r2SCAN+rVV10 predicts that the reaction SnH4(g) + H* → SnH3* + H2(g) (exchange with a surface group; the two bonds swap partners) at a surface Ge atom next to Ge on H-covered Si(001)-2×1 (2.36 nm² cell) has a Sn-Ge bond length of the newly formed bond in the product of 2.60 Å.